DFT results

GeSiC (P3m1) by PBEsol → volume 13.8 Å³/atom
In₆As₅N (P31m) by MACE-MPA-0 (machine-learned potential) → volume 26.7 Å³/atom